Computed values

GGA-PBEsol gives CdGaAlSeS₂Te (P1, #1) a compression modulus of 38 GPa.